{"compound": "C18H12AuS12", "space_group": "#2", "method": "r2SCAN+rVV10", "intensity reflection coefficient at 450 nm [%]": 22, "intensity reflection coefficient at 550 nm [%]": 16, "intensity reflection coefficient at 633 nm [%]": 13, "intensity reflection coefficient at 650 nm [%]": 13}
{"compound": "YbBe2Si2", "space_group": "#129", "method": "r²SCAN", "intensity reflection coefficient at 450 nm [%]": 45, "intensity reflection coefficient at 550 nm [%]": 49, "intensity reflection coefficient at 633 nm [%]": 54, "intensity reflection coefficient at 650 nm [%]": 54}
{"compound": "Mg5NiPd2In2", "space_group": "#127", "method": "r²SCAN", "intensity reflection coefficient at 450 nm [%]": 70, "intensity reflection coefficient at 550 nm [%]": 76, "intensity reflection coefficient at 633 nm [%]": 77, "intensity reflection coefficient at 650 nm [%]": 76}
{"compound": "NpCu2Ge2", "space_group": "I4/mmm", "method": "r²SCAN", "intensity reflection coefficient at 450 nm [%]": 47, "intensity reflection coefficient at 550 nm [%]": 49, "intensity reflection coefficient at 633 nm [%]": 51, "intensity reflection coefficient at 650 nm [%]": 52}
{"compound": "HfNbGe2Sb2", "space_group": "#99", "method": "r²SCAN", "intensity reflection coefficient at 450 nm [%]": 55, "intensity reflection coefficient at 550 nm [%]": 52, "intensity reflection coefficient at 633 nm [%]": 50, "intensity reflection coefficient at 650 nm [%]": 49}
{"compound": "BaSnBi", "space_group": "Cmcm", "method": "r2SCAN+rVV10", "intensity reflection coefficient at 450 nm [%]": 56, "intensity reflection coefficient at 550 nm [%]": 57, "intensity reflection coefficient at 633 nm [%]": 56, "intensity reflection coefficient at 650 nm [%]": 56}
{"compound": "LaPt5", "space_group": "P6/mmm", "method": "r²SCAN", "intensity reflection coefficient at 450 nm [%]": 58, "intensity reflection coefficient at 550 nm [%]": 66, "intensity reflection coefficient at 633 nm [%]": 63, "intensity reflection coefficient at 650 nm [%]": 63}
{"compound": "ZrVPt6", "space_group": "#123", "method": "r²SCAN", "intensity reflection coefficient at 450 nm [%]": 60, "intensity reflection coefficient at 550 nm [%]": 60, "intensity reflection coefficient at 633 nm [%]": 59, "intensity reflection coefficient at 650 nm [%]": 59}
{"compound": "Cu2P", "space_group": "Fm-3m", "method": "r²SCAN", "intensity reflection coefficient at 450 nm [%]": 18, "intensity reflection coefficient at 550 nm [%]": 20, "intensity reflection coefficient at 633 nm [%]": 87, "intensity reflection coefficient at 650 nm [%]": 88}
{"compound": "Co3Ni", "space_group": "#25", "method": "r²SCAN", "intensity reflection coefficient at 450 nm [%]": 68, "intensity reflection coefficient at 550 nm [%]": 70, "intensity reflection coefficient at 633 nm [%]": 67, "intensity reflection coefficient at 650 nm [%]": 67}
{"compound": "Th7Ru3", "space_group": "#186", "method": "r²SCAN", "intensity reflection coefficient at 450 nm [%]": 60, "intensity reflection coefficient at 550 nm [%]": 65, "intensity reflection coefficient at 633 nm [%]": 67, "intensity reflection coefficient at 650 nm [%]": 68}
{"compound": "Ba2Ag2In", "space_group": "P4/mbm", "method": "r²SCAN", "intensity reflection coefficient at 450 nm [%]": 44, "intensity reflection coefficient at 550 nm [%]": 47, "intensity reflection coefficient at 633 nm [%]": 56, "intensity reflection coefficient at 650 nm [%]": 57}
{"compound": "CaY2Sn2", "space_group": "#127", "method": "r²SCAN", "intensity reflection coefficient at 450 nm [%]": 47, "intensity reflection coefficient at 550 nm [%]": 49, "intensity reflection coefficient at 633 nm [%]": 46, "intensity reflection coefficient at 650 nm [%]": 46}
{"compound": "InTi4Se8", "space_group": "R-3m", "method": "r2SCAN+rVV10", "intensity reflection coefficient at 450 nm [%]": 26, "intensity reflection coefficient at 550 nm [%]": 30, "intensity reflection coefficient at 633 nm [%]": 40, "intensity reflection coefficient at 650 nm [%]": 41}
{"compound": "Ba2SrSi6", "space_group": "#191", "method": "r²SCAN", "intensity reflection coefficient at 450 nm [%]": 31, "intensity reflection coefficient at 550 nm [%]": 40, "intensity reflection coefficient at 633 nm [%]": 58, "intensity reflection coefficient at 650 nm [%]": 59}
{"compound": "SrMgAg2Au4", "space_group": "#166", "method": "r²SCAN", "intensity reflection coefficient at 450 nm [%]": 63, "intensity reflection coefficient at 550 nm [%]": 74, "intensity reflection coefficient at 633 nm [%]": 75, "intensity reflection coefficient at 650 nm [%]": 75}
{"compound": "Ca2SnN2", "space_group": "#64", "method": "r²SCAN", "intensity reflection coefficient at 450 nm [%]": 28, "intensity reflection coefficient at 550 nm [%]": 23, "intensity reflection coefficient at 633 nm [%]": 20, "intensity reflection coefficient at 650 nm [%]": 20}
{"compound": "Sc5PdZn4", "space_group": "#123", "method": "r²SCAN", "intensity reflection coefficient at 450 nm [%]": 42, "intensity reflection coefficient at 550 nm [%]": 46, "intensity reflection coefficient at 633 nm [%]": 49, "intensity reflection coefficient at 650 nm [%]": 49}
{"compound": "Ba2CuGa2", "space_group": "#12", "method": "r²SCAN", "intensity reflection coefficient at 450 nm [%]": 46, "intensity reflection coefficient at 550 nm [%]": 47, "intensity reflection coefficient at 633 nm [%]": 47, "intensity reflection coefficient at 650 nm [%]": 48}
{"compound": "BaAu3Sn", "space_group": "#129", "method": "r²SCAN", "intensity reflection coefficient at 450 nm [%]": 49, "intensity reflection coefficient at 550 nm [%]": 50, "intensity reflection coefficient at 633 nm [%]": 56, "intensity reflection coefficient at 650 nm [%]": 57}
{"compound": "Zr6N", "space_group": "P-31m", "method": "r²SCAN", "intensity reflection coefficient at 450 nm [%]": 55, "intensity reflection coefficient at 550 nm [%]": 58, "intensity reflection coefficient at 633 nm [%]": 58, "intensity reflection coefficient at 650 nm [%]": 58}
{"compound": "BiScTaO6", "space_group": "#102", "method": "r²SCAN", "intensity reflection coefficient at 450 nm [%]": 14, "intensity reflection coefficient at 550 nm [%]": 19, "intensity reflection coefficient at 633 nm [%]": 22, "intensity reflection coefficient at 650 nm [%]": 22}
{"compound": "SrPtAuBi2", "space_group": "#11", "method": "r2SCAN+rVV10", "intensity reflection coefficient at 450 nm [%]": 47, "intensity reflection coefficient at 550 nm [%]": 46, "intensity reflection coefficient at 633 nm [%]": 51, "intensity reflection coefficient at 650 nm [%]": 52}
{"compound": "La2SeS", "space_group": "#166", "method": "r2SCAN+rVV10", "intensity reflection coefficient at 450 nm [%]": 18, "intensity reflection coefficient at 550 nm [%]": 20, "intensity reflection coefficient at 633 nm [%]": 57, "intensity reflection coefficient at 650 nm [%]": 62}